Calculated properties

Pd_Ti defect 3.1 Å beneath the Si/Ti-terminated (210) surface of TiSi, b shortest, a longest axis (b < c < a)
functional: BEEF-vdW on rescaled rev-vdW-DF2 geometries
remark: the same calculation in rev-vdW-DF2 missed its lab check on pure metals
substitution energy of Pd for Ti relative to bulk Pd and bulk Ti: 1.62 eV
energy of the impurity at this site relative to the same kind of site 5.1 Å deep (negative means more stable here): -0.15 eV

bixbyite In2O3 (Ia-3, #206), H_i-O_i complex, total magnetic moment 1 μB for q = +2 and 0 μB for q = +1, metastable configuration at q = +2
functional: HISS
remark: the pair isn't bound at some charges
generalized coordinate change ΔQ, charge states +2/+1: 3.12 amu^½ Å
max. atomic displacement, +2/+1: 0.44 angstrom

RhAl (Pm-3m), Re migration by the vacancy mechanism, on Al's site, paired with a vacancy of Al
functional: PBEsol on r2SCAN geometries
remark: not checked against measurements; activation energies built on it missed their lab check
migration barrier in all three dimensions: 3.43 eV
highest saddle-point energy for solute jumps, relative to the most stable solute–vacancy pair: 3.43 eV

MoCl4 on Al/Mo(321) at an Al precoverage of 5.4 atoms/nm², surface cell area 1.11 nm²
functional: rev-vdW-DF2
remark: this method missed its lab check on clean surfaces; it may split as it lands; an adsorbed state may be short-lived
ΔE_ads relative to the clean surface (positive = weaker adsorption): 1.34 eV

In-Ga-O in the amorphous phase (In:Ga at. ratio 1:2), O atom (bonded to 2 In and 2 Ga; to 1 In and 2 Ga without the defect; 2.49 Å from the defect) at an O vacancy holding one H (charge -1; as H on metal; the missing O was bonded to 2 In and 1 Ga; nearest metals In at 1.9 Å, In at 1.9 Å, Ga at 1.9 Å, In at 3.3 Å and Ga at 3.5 Å)
functional: LAK on r2SCAN geometries
remark: such values missed their lab check; a learned potential made the glass; metals trap two of the electrons, and in HSE06 such forms are almost never as stable as charge +1
¹⁷O quadrupolar coupling constant C_Q: 1.68 MHz

NH2NH* on Rh(111) at an EtCp precoverage of 1.9 nm⁻², surface cell area 1.57 nm²
functional: optB88-vdW//rev-vdW-DF2
remark: the same calculation in rev-vdW-DF2 missed its lab check on clean surfaces; the clean surface's cell may differ in width
ΔE_ads relative to the clean surface (positive = weaker adsorption): 0.50 eV

Si3H8* dissociation to SiH3SiHSiH3* + H* over I-precovered (5.9 nm⁻²), Si-terminated C54-TiSi2(111), surface cell area 1.36 nm²
functional: harmonic transition-state theory on RPBE//rev-vdW-DF2
remark: the layer has a lower arrangement that the search missed
log10 of the reactive uptake coefficient at 300 °C, excluding site blocking by the layer: -24.8

the reaction Ir(C2H4)2(acac)* → Ir(C2H4)2* + acac* on Ir(111) precovered with 7.4 O per nm², 1.61 nm² cell, acac: acetylacetonate
functional: RPBE//rev-vdW-DF2
transition-state energy relative to the gas-phase reactant: 2.30 eV
coverage-induced shift of the transition-state energy from its clean-surface value, both relative to the gas phase: 1.66 eV

fluorinated m-HfO2(-111) (18.3 F/nm²), one impact of a neutral 50 eV Ne atom, incidence normal to the surface, impact site 0.1 Å from the uppermost Hf atom, passing 0.54 Å from F sitting 1.8 Å above the top and 0.10 Å from Hf sitting at the top, target at 0 K
functional: RPBE on r2SCAN geometries
remark: not checked against measurements; one trajectory, not a mean
total-energy difference, final state (relaxed slab, departed species at rest) minus initial state (undisturbed slab, free projectile): 7.33 eV

an O vacancy near the interface of amorphous HfO2 on amorphous SiO2 (model 2), 0.3 Å into the amorphous HfO2 from interface 1
functional: HISS
remark: one site in one model; a metastable level in HSE06; a lower structure may be missing; the same calculation in HSE06 missed its lab check
Et − Ev (+2/+1), a-HfO2: 4.92 eV

an O vacancy holding one H in amorphous In-Si oxide (In:Si = 14:1), charge -1, with H bonded to In at 1.77 Å, In at 2.32 Å, and 2.57 Å from the nearest O
functional: DFT-r2SCAN
remark: a learned potential made the glass; this method's wavenumbers just missed their lab check
maximum harmonic vibrational wavenumber of H: 1622 cm⁻¹
net charge on H by Bader partitioning: -0.41 e

1T-HfS2, Sr_Hf defect
functional: DD-RSH-CAM
dNN(Sr–S) at q = +2: 2.95 angstrom
strontium displacement from the lattice site in the +2 charge state: 2.17 angstrom
dNN(Sr–S) at q = 0: 2.73 angstrom
strontium displacement from the lattice site in the 0 charge state: 1.37 angstrom
dNN(Sr–S) at q = -2: 2.78 angstrom
strontium displacement from the lattice site in the -2 charge state: 0.04 angstrom

4H-SiC(0001), with one OH on each top Si atom, ordered monolayer of the silanetriol C10H7F17O3Si (O-H* + R-Si(OH)3 → O-Si(OH)2R* + H2O, R = 1H,1H,2H,2H-perfluorodecyl), Γ = 3.49 molecules nm⁻², 2/cell
functional: BEEF-vdW on rev-vdW-DF2 geometries
remark: not checked against measurements; on the hexagonally stacked one of this polytype's two terraces; the silanes aren't cross-linked
reaction energy per molecule relative to the uncoated surface and gas-phase molecules (negative = favorable): -0.90 eV

Ga-Zn-O in the amorphous phase (Ga:Zn at. ratio 1:1), O atom (bonded to 2 Ga and 1 Zn; 3.52 Å from the defect) at interstitial H (charge -1; as H on metal; nearest metals Ga at 1.6 Å, Zn at 2.2 Å, Ga at 2.5 Å, Zn at 2.9 Å and Zn at 3.0 Å)
functional: LAK on r2SCAN geometries
remark: such values missed their lab check; a learned potential made the glass; usually not the lowest form at this charge; the sign means little, as η is near 1
¹⁷O quadrupolar coupling constant C_Q: 4.88 MHz

amorphous 5:1:3 indium-gallium-zinc oxide, O atom (neighbours Zn at 1.89 Å (which has 4 O), Zn at 2.01 Å (4 O), Zn at 2.02 Å (4 O), In at 2.31 Å (5 O); 3.3 Å from the defect) at an O vacancy (charge +2; the missing O was bonded to 2 In and 2 Zn; nearest metals In at 2.1 Å, Zn at 2.4 Å, In at 2.5 Å, Zn at 2.7 Å and Zn at 2.9 Å)
functional: r2SCAN with half a core hole
remark: such values missed their lab check; a learned potential made the glass; includes a lasting rearrangement of the glass
chemical shift of the O K absorption edge onset vs. the same atom with the defect absent: -0.20 eV
O K-edge XAS centroid shift vs. the same atom in the defect-free structure: 0.10 eV

Ru (P6_3/mmc, #194), ordered alloy formed by replacing 1 out of every 16 Ru atoms with Rh, electrically neutral P-6m2 cell of Ru15Rh, tensile test along [0001], fully relaxed apart from the imposed strain
functional: RPBE
remark: not checked against measurements; earlier instabilities weren't tested; the pure host has one before its peak
ideal tensile strength (first maximum of the true stress): 36.1 GPa
engineering tensile strain at peak stress: 11.1 %
change in ideal tensile strength relative to the pure host: -9.3 %

amorphous 3:1:1 indium-gallium-zinc oxide, O atom (bonded to 2 In and 1 Ga; 2.94 Å from the defect) at an O vacancy holding one H (charge +1; as H on metal; the missing O was bonded to 3 In and 1 Zn; nearest metals In at 2.1 Å, In at 2.2 Å, Zn at 2.6 Å, In at 2.7 Å and Zn at 2.9 Å)
functional: HSE06 on r2SCAN geometries
remark: such values missed their lab check; a learned potential made the glass; the sign means little, as η is near 1
¹⁷O quadrupolar coupling constant C_Q: -3.83 MHz

hexagonal MoP (P-6m2, #187), diffusion of interstitial germanium
functional: RPBE on r2SCAN geometries
remark: not checked against measurements
migration barrier within the (001) plane: 1.50 eV
migration barrier in all three dimensions: 1.53 eV
highest saddle-point energy along the Ge diffusion path relative to bulk Ge: 7.11 eV
true interstitial energy above the ground-state configuration on a host lattice site: 1.06 eV
activation energy for migration as a true interstitial, with no stop on a host atom's site: 0.47 eV

gas-phase formation of RuH3Cl and HCl from RuH2Cl2 and H2 by protonolysis
functional: PBE0-D3(BJ) on a saddle from the learned potential OrbMol-v2
remark: not checked against measurements; DFT didn't confirm this saddle
transition-state electronic energy relative to the separated reactants, triplet path: 174.3 kJ/mol

gas-phase dissociative ionization e⁻ + Mg(OH)(dmap) → Mg(dmap)⁺ + OH + 2 e⁻, dmap: 1-dimethylamino-2-propoxo
functional: PBE0-D3(BJ)//ωB97X-D3(BJ)
remark: not checked against measurements
0 K thermochemical threshold energy: 10.61 eV

bare, distorted (100) surface of cubic TaN, Ge atom (in Cl2Ge; bonded to 2 Cl, and to Ta of the surface) of reacted GeCl4 (split into Cl2Ge (on Ta) and 2 × Cl (on Ta)), coverage 0.65 × 10¹⁴ cm⁻²
functional: r2SCAN ΔSCF on r2SCAN+rVV10 geometries
remark: not checked against measurements; the thin slab distorts; the surface is metastable, as it has a lower form; the slab is probably too thin, so it may be 0.4 eV off; a 3p hole stands in for the 3d one; other products may be lower
XPS chemical shift of Ge 3d5/2 vs. Ge bonded to 4 Cl in GeCl4(g) (adsorbate-free surface work function added): -6.64 eV
initial-state Ge 3d5/2 binding energy shift (vs. Ge bound to 4 Cl in gaseous GeCl4, work function of the adsorbate-free surface added): -3.85 eV
final-state (FS) term of the Ge 3d5/2 CLS (ref. Ge bound to 4 Cl in GeCl4 gas, adsorbate-free surface WF added): -2.79 eV

nitrogen on the oxygen site near the interface of a-Al2O3 on a-InGaZnO4, mixed Al/Ga/In coordination (1/1/1), 0.6 Å inside a-InGaZnO4 from interface 2
functional: DFT-r2SCAN
remark: one site in one model; the glass itself may hold the carrier; includes a wider rearrangement of the stack; not converged with the cell's size; an unsure charge correction; its depth differs with its charge; the same calculation in HSE06 missed its lab check
Et − Ev (+5/+1), a-InGaZnO4: 0.81 eV

amorphous 1:1:2 indium-gallium-zinc oxide, O atom (bonded to 1 Ga and 2 Zn; 2.92 Å from the defect) at an O vacancy holding one H (charge +1; as H on metal; the missing O was bonded to 1 Ga and 2 Zn; nearest metals Ga at 1.9 Å, Zn at 1.9 Å, Zn at 2.5 Å, Ga at 3.3 Å and Zn at 3.4 Å)
functional: DFT-r2SCAN
remark: not checked against measurements; a learned potential made the glass; without the cell's charged background, about 0.2 eV higher per unit of positive charge; with the core hole its sign may differ
O 1s binding energy shift in the initial-state approximation, relative to the O mean in the pristine film: -0.01 eV
initial-state O 1s core-level binding energy shift relative to the same atom in the defect-free structure: 0.29 eV

alpha-GeSe (Pnma), Be on Ge's site
functional: DFT-HSE06
only thermodynamically stable charge state: 0.00 e

AlN(0001) slab with three F adatoms per four first-layer Al atoms, surface F atom (bonded to H and Al; level with the adsorbate-free surface's top heavy atom) beside intact adsorbed HF, coverage 1.00 × 10¹⁴ cm⁻²
functional: HSE06 ΔSCF on r2SCAN+rVV10 geometries
remark: its lab check passed, but had no case like this; the slab has an unscreened polarization field; partly dissociated, with a bond stretched by over 18%; the slab's own field lowers the top's lines by roughly 0.55 eV against the substrate's; a bond of the surface opens
F 1s binding energy (referenced to the vacuum level of the adsorbate-free surface, calibrated to one measured line): 693.07 eV

Hf(OH)2I2···H2O precursor complex on the gas-phase protolysis pathway to Hf(OH)3I + HI, singlet state
functional: ωB97X-D3(BJ)
Hf-I bond length (bond that breaks during the reaction): 2.76 angstrom
Mayer bond order of the reaction's scissile Hf–I bond: 0.89
H-O bond length (bond that breaks during the reaction): 0.97 angstrom
Mayer bond order of the reaction's scissile H–O bond: 0.94
d(Hf–O) for the bond formed by the reaction: 2.35 angstrom
Mayer bond order of the new Hf–O bond made by the reaction: 0.34

(Zn, Hf)-codoped w-Al0.75Sc0.25N with Zn on 2.08% and Hf on 2.08% of cation sites, zero stress, one Al34Sc12HfZnN48 special quasirandom structure (SQS)
functional: r2SCAN+rVV10
average Bader charge of Al: 2.50 e

a-InGaZnO4 functionalized with OH at 6.9 groups/nm², O atom (in C5H8InO3; bonded to C and In; one of 2 alike) of the adsorbed product of the step O-In(acac)2* + H2O → O-In(OH)(acac)* + Hacac (earlier: In(acac)3 binds at O-H and loses acac as Hacac), coverage 0.86 × 10¹⁴ cm⁻²
functional: r2SCAN ΔSCF on r2SCAN+rVV10 geometries
remark: not checked against measurements; one small patch, and a learned potential made the glass; the surface is metastable, as it has a lower form; the product may have lower forms
core-level O 1s binding-energy shift (relative to O bonded to C and In in gaseous In(acac)3): -0.54 eV
initial-state part of the O 1s shift (relative to O bonded to C and In in gaseous In(acac)3): 0.39 eV

Pt(111) (clean surface), O atom (bonded to C; O-C 1.14 Å; one of 3 alike) of intact adsorbed Mo(CO)6, coverage 0.94 × 10¹⁴ cm⁻²
functional: PBEsol ΔSCF on r2SCAN+rVV10 geometries
remark: not checked against measurements; at best metastable, as a reacted form is lower; a charge-transfer final state, so the main line may lie higher
O 1s XPS chemical shift (work function of the adsorbate-free surface added) from O bound to C in gas-phase molybdenum hexacarbonyl: -1.60 eV

[Ce(H2PO4)2(H2O)6]+ in water, square antiprismatic, doublet, ligand bound by 2 phosphoryl O, protonated at phosphoryl O ×4; ligand, in any protonation state: phosphate
functional: B3LYP-D4/C-PCM with no outer waters
max. harmonic vib. freq.: 3838 cm⁻¹

gaseous FeI2(CO)4, name: tetracarbonyldiiodoiron
functional: binary-encounter-Bethe (BEB) theory on Hartree-Fock orbitals with an ωB97M-V threshold
remark: not checked against measurements
Maxwellian-averaged ionization rate coefficient at an electron temperature of 2 eV: 1e-15 m³/s
Maxwellian-averaged ionization rate coefficient at an electron temperature of 3 eV: 7e-15 m³/s

amorphous SiBCN with 8% H (modelled as Si28B24N54C8H10), one Xe atom, at one cell's lowest site, centred 3 Å from the nearest atom of the undisturbed glass, closest contact Xe to H 3.03 Å
functional: r2SCAN on r2SCAN+rVV10 geometries
remark: not checked against measurements; the glass is a bond-switching model
insertion energy (from the gas phase, negative when bound): 0.22 eV